Simulation summary

pristine monoclinic HfO2(001), surface Hf atom (bonded to 4 O, and to 2 Cl of the adsorbate; 0.5 Å below the adsorbate-free surface's top heavy atom) beside intact adsorbed Cl2, surface coverage 0.95 nm⁻² by PBEsol ΔSCF on r²SCAN+rVV10 geometries (remark: its lab check passed, but had no case like this; the surface is metastable, as it has a lower form; partly dissociated, with a bond stretched by over 18%; its calibration, in a metal, may not carry over; at best metastable, as a reacted form is lower; a bond of the surface opens; less sure for a transition metal in a compound) → core-level Hf 4f7/2 binding energy (from the vacuum level of the adsorbate-free surface, calibrated to one measured line) 21.93 eV